Simulation summary

Q: What does scalar-relativistic LDA give for an isolated pair of neutral Ca and Re atoms (lowest electronic state found, head-on collision, by centre-of-mass energy) (remark: not checked against measurements; lacks spin-orbit coupling, which matters here)?
A: The internuclear separation at closest approach for E = 1 eV is 1.793 Å, the internuclear separation at closest approach for E = 3 eV is 1.689 Å, the internuclear separation at closest approach for E = 10 eV is 1.513 Å, the internuclear separation at closest approach for E = 30 eV is 1.314 Å and the internuclear separation at closest approach for E = 100 eV is 1.063 Å.

Task: estimate the scalar-relativistic LDA result for an isolated pair of neutral B and Ca atoms (lowest electronic state found, head-on collision, by centre-of-mass energy) (remark: not checked against measurements).
Answer: internuclear separation at closest approach for E = 1 eV 1.656 Å, internuclear separation at closest approach for E = 3 eV 1.481 Å, internuclear separation at closest approach for E = 10 eV 1.194 Å, internuclear separation at closest approach for E = 30 eV 0.956 Å, internuclear separation at closest approach for E = 100 eV 0.719 Å and internuclear separation at closest approach for E = 300 eV 0.4909 Å

Task: estimate the scalar-relativistic PBE0 result for a single gas-phase pair of neutral W and Au atoms (lowest-energy electronic solution found, head-on encounter, energy as ECM) (remark: not checked against measurements).
Answer: internuclear separation at closest approach for E = 1000 eV 0.773 Å and internuclear separation at closest approach for E = 3000 eV 0.586 Å

Q: What does scalar-relativistic PBE0 give for an isolated pair of neutral He and Ag atoms (lowest electronic state found, head-on collision, by centre-of-mass energy) (remark: not checked against measurements)?
A: The internuclear separation at closest approach for E = 1000 eV is 0.2754 Å and the internuclear separation at closest approach for E = 3000 eV is 0.1552 Å.

Task: estimate the scalar-relativistic MP2 result for an isolated pair of neutral Pd and Hf atoms (lowest electronic state found, head-on collision, by centre-of-mass energy) (remark: not checked against measurements; lacks spin-orbit coupling, which matters here; less sure, as one determinant describes the pair poorly).
Answer: internuclear separation at closest approach for E = 100 eV 1.158 Å

Q: What does scalar-relativistic Hartree-Fock give for a single gas-phase pair of neutral K and Kr atoms (lowest-energy electronic solution found, head-on encounter, energy as ECM) (remark: not checked against measurements)?
A: The internuclear separation at closest approach for E = 1000 eV is 0.543 Å and the internuclear separation at closest approach for E = 3000 eV is 0.3699 Å.

Task: estimate the scalar-relativistic CCSD(T) result for a single gas-phase pair of neutral Sr and Os atoms (lowest-energy electronic solution found, head-on encounter, energy as ECM) (remark: not checked against measurements; lacks spin-orbit coupling, which matters here).
Answer: internuclear separation at closest approach for E = 1 eV 1.980 Å, internuclear separation at closest approach for E = 3 eV 1.845 Å, internuclear separation at closest approach for E = 10 eV 1.635 Å, internuclear separation at closest approach for E = 30 eV 1.423 Å and internuclear separation at closest approach for E = 100 eV 1.172 Å

Q: What does scalar-relativistic Hartree-Fock give for an isolated pair of neutral Al atoms (lowest electronic state found, head-on collision, by centre-of-mass energy) (remark: not checked against measurements)?
A: The internuclear separation at closest approach for E = 1000 eV is 0.3674 Å and the internuclear separation at closest approach for E = 3000 eV is 0.2259 Å.

Task: estimate the scalar-relativistic CCSD(T) result for a single gas-phase pair of neutral Kr and Ru atoms (lowest-energy electronic solution found, head-on encounter, energy as ECM) (remark: not checked against measurements).
Answer: internuclear separation at closest approach for E = 3 eV 1.984 Å, internuclear separation at closest approach for E = 10 eV 1.691 Å, internuclear separation at closest approach for E = 30 eV 1.425 Å, internuclear separation at closest approach for E = 100 eV 1.143 Å, internuclear separation at closest approach for E = 300 eV 0.901 Å and internuclear separation at closest approach for E = 1000 eV 0.647 Å

Task: estimate the scalar-relativistic MP2 result for a single gas-phase pair of neutral Te and Os atoms (lowest-energy electronic solution found, head-on encounter, energy as ECM) (remark: not checked against measurements; lacks spin-orbit coupling, which matters here).
Answer: internuclear separation at closest approach for E = 1 eV 1.910 Å, internuclear separation at closest approach for E = 3 eV 1.837 Å, internuclear separation at closest approach for E = 10 eV 1.695 Å, internuclear separation at closest approach for E = 30 eV 1.510 Å and internuclear separation at closest approach for E = 100 eV 1.258 Å

Q: What does scalar-relativistic PBE0 give for a single gas-phase pair of neutral Si and Sn atoms (lowest-energy electronic solution found, head-on encounter, energy as ECM) (remark: not checked against measurements)?
A: The internuclear separation at closest approach for E = 1 eV is 1.850 Å, the internuclear separation at closest approach for E = 3 eV is 1.751 Å, the internuclear separation at closest approach for E = 10 eV is 1.554 Å, the internuclear separation at closest approach for E = 30 eV is 1.308 Å, the internuclear separation at closest approach for E = 100 eV is 1.022 Å and the internuclear separation at closest approach for E = 300 eV is 0.791 Å.

Q: What does scalar-relativistic LDA give for a single gas-phase pair of neutral Cr and Xe atoms (lowest-energy electronic solution found, head-on encounter, energy as ECM) (remark: not checked against measurements)?
A: The internuclear separation at closest approach for E = 1000 eV is 0.617 Å and the internuclear separation at closest approach for E = 3000 eV is 0.4392 Å.

Q: What does scalar-relativistic Hartree-Fock give for a single gas-phase pair of neutral Mn and Pb atoms (lowest-energy electronic solution found, head-on encounter, energy as ECM) (remark: not checked against measurements; lacks spin-orbit coupling, which matters here)?
A: The internuclear separation at closest approach for E = 1 eV is 2.246 Å, the internuclear separation at closest approach for E = 3 eV is 2.067 Å, the internuclear separation at closest approach for E = 10 eV is 1.782 Å, the internuclear separation at closest approach for E = 30 eV is 1.493 Å, the internuclear separation at closest approach for E = 100 eV is 1.178 Å and the internuclear separation at closest approach for E = 300 eV is 0.902 Å.

Task: estimate the scalar-relativistic PBE0 result for a single gas-phase pair of neutral Zn and Ba atoms (lowest-energy electronic solution found, head-on encounter, energy as ECM) (remark: not checked against measurements).
Answer: internuclear separation at closest approach for E = 1000 eV 0.651 Å and internuclear separation at closest approach for E = 3000 eV 0.4631 Å

Task: estimate the scalar-relativistic r2SCAN result for a single gas-phase pair of neutral B and Ga atoms (lowest-energy electronic solution found, head-on encounter, energy as ECM) (remark: not checked against measurements).
Answer: internuclear separation at closest approach for E = 1 eV 1.495 Å, internuclear separation at closest approach for E = 3 eV 1.405 Å, internuclear separation at closest approach for E = 10 eV 1.223 Å, internuclear separation at closest approach for E = 30 eV 0.982 Å, internuclear separation at closest approach for E = 100 eV 0.717 Å and internuclear separation at closest approach for E = 300 eV 0.522 Å

Q: What does scalar-relativistic MP2 give for a single gas-phase pair of neutral Sc and Y atoms (lowest-energy electronic solution found, head-on encounter, energy as ECM) (remark: not checked against measurements)?
A: The internuclear separation at closest approach for E = 1000 eV is 0.565 Å.

Task: estimate the scalar-relativistic r2SCAN result for a single gas-phase pair of neutral Os and Pb atoms (lowest-energy electronic solution found, head-on encounter, energy as ECM) (remark: not checked against measurements).
Answer: internuclear separation at closest approach for E = 300 eV 1.042 Å, internuclear separation at closest approach for E = 1000 eV 0.792 Å and internuclear separation at closest approach for E = 3000 eV 0.596 Å

Task: estimate the scalar-relativistic Hartree-Fock result for a single gas-phase pair of neutral N and Kr atoms (lowest-energy electronic solution found, head-on encounter, energy as ECM) (remark: not checked against measurements).
Answer: internuclear separation at closest approach for E = 1000 eV 0.4047 Å and internuclear separation at closest approach for E = 3000 eV 0.2566 Å

Task: estimate the scalar-relativistic LDA result for a single gas-phase pair of neutral Mg and Mn atoms (lowest-energy electronic solution found, head-on encounter, energy as ECM) (remark: not checked against measurements).
Answer: internuclear separation at closest approach for E = 1 eV 2.052 Å, internuclear separation at closest approach for E = 3 eV 1.775 Å, internuclear separation at closest approach for E = 10 eV 1.420 Å, internuclear separation at closest approach for E = 30 eV 1.149 Å, internuclear separation at closest approach for E = 100 eV 0.881 Å and internuclear separation at closest approach for E = 300 eV 0.633 Å

Q: What does scalar-relativistic Hartree-Fock give for a single gas-phase pair of neutral Rb and Pd atoms (lowest-energy electronic solution found, head-on encounter, energy as ECM) (remark: not checked against measurements)?
A: The internuclear separation at closest approach for E = 1 eV is 2.231 Å, the internuclear separation at closest approach for E = 3 eV is 1.959 Å, the internuclear separation at closest approach for E = 10 eV is 1.672 Å, the internuclear separation at closest approach for E = 30 eV is 1.419 Å, the internuclear separation at closest approach for E = 100 eV is 1.143 Å and the internuclear separation at closest approach for E = 300 eV is 0.911 Å.

Task: estimate the scalar-relativistic ωB97M-V result for an isolated pair of neutral Cr and As atoms (lowest electronic state found, head-on collision, by centre-of-mass energy) (remark: not checked against measurements).
Answer: internuclear separation at closest approach for E = 1000 eV 0.541 Å and internuclear separation at closest approach for E = 3000 eV 0.3811 Å

Task: estimate the scalar-relativistic CCSD(T) result for a single gas-phase pair of neutral Be and Kr atoms (lowest-energy electronic solution found, head-on encounter, energy as ECM) (remark: not checked against measurements).
Answer: internuclear separation at closest approach for E = 1 eV 2.254 Å, internuclear separation at closest approach for E = 3 eV 1.758 Å, internuclear separation at closest approach for E = 10 eV 1.376 Å, internuclear separation at closest approach for E = 30 eV 1.086 Å, internuclear separation at closest approach for E = 100 eV 0.773 Å and internuclear separation at closest approach for E = 300 eV 0.532 Å

Task: estimate the scalar-relativistic r2SCAN result for a single gas-phase pair of neutral B and Mg atoms (lowest-energy electronic solution found, head-on encounter, energy as ECM) (remark: not checked against measurements).
Answer: internuclear separation at closest approach for E = 1 eV 1.684 Å, internuclear separation at closest approach for E = 3 eV 1.520 Å, internuclear separation at closest approach for E = 10 eV 1.246 Å, internuclear separation at closest approach for E = 30 eV 0.913 Å, internuclear separation at closest approach for E = 100 eV 0.624 Å and internuclear separation at closest approach for E = 300 eV 0.4292 Å

Task: estimate the scalar-relativistic CCSD(T) result for an isolated pair of neutral S and Co atoms (lowest electronic state found, head-on collision, by centre-of-mass energy) (remark: not checked against measurements).
Answer: internuclear separation at closest approach for E = 1000 eV 0.4704 Å

Task: estimate the scalar-relativistic Hartree-Fock result for a single gas-phase pair of neutral Kr and Cs atoms (lowest-energy electronic solution found, head-on encounter, energy as ECM) (remark: not checked against measurements).
Answer: internuclear separation at closest approach for E = 1 eV 2.889 Å, internuclear separation at closest approach for E = 3 eV 2.509 Å, internuclear separation at closest approach for E = 10 eV 2.091 Å, internuclear separation at closest approach for E = 30 eV 1.703 Å, internuclear separation at closest approach for E = 100 eV 1.293 Å and internuclear separation at closest approach for E = 300 eV 0.971 Å

Task: estimate the scalar-relativistic LDA result for an isolated pair of neutral Ti and Ba atoms (lowest electronic state found, head-on collision, by centre-of-mass energy) (remark: not checked against measurements).
Answer: internuclear separation at closest approach for E = 1000 eV 0.612 Å and internuclear separation at closest approach for E = 3000 eV 0.4324 Å

Task: estimate the scalar-relativistic LDA result for an isolated pair of neutral Se and Cs atoms (lowest electronic state found, head-on collision, by centre-of-mass energy) (remark: not checked against measurements).
Answer: internuclear separation at closest approach for E = 1 eV 2.086 Å, internuclear separation at closest approach for E = 3 eV 1.983 Å, internuclear separation at closest approach for E = 10 eV 1.775 Å, internuclear separation at closest approach for E = 30 eV 1.518 Å, internuclear separation at closest approach for E = 100 eV 1.211 Å and internuclear separation at closest approach for E = 300 eV 0.933 Å

Task: estimate the scalar-relativistic LDA result for a single gas-phase pair of neutral Rh and Ir atoms (lowest-energy electronic solution found, head-on encounter, energy as ECM) (remark: not checked against measurements; lacks spin-orbit coupling, which matters here).
Answer: internuclear separation at closest approach for E = 1 eV 1.690 Å, internuclear separation at closest approach for E = 3 eV 1.649 Å, internuclear separation at closest approach for E = 10 eV 1.545 Å, internuclear separation at closest approach for E = 30 eV 1.387 Å and internuclear separation at closest approach for E = 100 eV 1.170 Å

Task: estimate the scalar-relativistic MP2 result for a single gas-phase pair of neutral H and Pb atoms (lowest-energy electronic solution found, head-on encounter, energy as ECM) (remark: not checked against measurements).
Answer: internuclear separation at closest approach for E = 300 eV 0.387 Å, internuclear separation at closest approach for E = 1000 eV 0.2304 Å and internuclear separation at closest approach for E = 3000 eV 0.1341 Å

Task: estimate the scalar-relativistic PBE0 result for a single gas-phase pair of neutral Mg and Pt atoms (lowest-energy electronic solution found, head-on encounter, energy as ECM) (remark: not checked against measurements).
Answer: internuclear separation at closest approach for E = 300 eV 0.782 Å, internuclear separation at closest approach for E = 1000 eV 0.552 Å and internuclear separation at closest approach for E = 3000 eV 0.3824 Å

Task: estimate the scalar-relativistic MP2 result for a single gas-phase pair of neutral B and In atoms (lowest-energy electronic solution found, head-on encounter, energy as ECM) (remark: not checked against measurements).
Answer: internuclear separation at closest approach for E = 1 eV 1.700 Å, internuclear separation at closest approach for E = 3 eV 1.570 Å, internuclear separation at closest approach for E = 10 eV 1.343 Å, internuclear separation at closest approach for E = 30 eV 1.092 Å, internuclear separation at closest approach for E = 100 eV 0.820 Å and internuclear separation at closest approach for E = 300 eV 0.608 Å

Q: What does scalar-relativistic ωB97M-V give for an isolated pair of neutral B and Rh atoms (lowest electronic state found, head-on collision, by centre-of-mass energy) (remark: not checked against measurements)?
A: The internuclear separation at closest approach for E = 1000 eV is 0.3824 Å and the internuclear separation at closest approach for E = 3000 eV is 0.2428 Å.